{"formula": "orthorhombic Sc2AlN3", "sg": "Immm", "xc": "r2SCAN", "cell volume per atom [Å³/atom]": 10.5}